Crystal & Case & Functional & Remark & Oxygen-17 quadrupolar coupling C_Q [MHz] & Asymmetry parameter η of the electric field gradient tensor \\
\hline
amorphous In-Ga-Zn oxide (In:Ga:Zn = 1:3:6) & O atom (bonded to 1 In, 1 Ga and 1 Zn; 2.91 Å from the defect) at interstitial H (charge -1; as H on metal; nearest metals Ga at 1.6 Å, Zn at 2.0 Å, Zn at 2.1 Å, Zn at 3.2 Å and Zn at 3.3 Å) & r2SCAN meta-GGA & such values missed their lab check; a learned potential made the glass; usually not the lowest form at this charge & 6.38 & 0.47 \\